Simulation summary

1. YCoWO$_6$ (100) surface (space group Pna2$_1$), spin polarisation off: r²SCAN+rVV10 surface formation energy 1.61 J m⁻²
2. TaWMo$_2$ (space group Fm$\bar{3}$m): DFT (r2SCAN) volume 16.2 Å^3/atom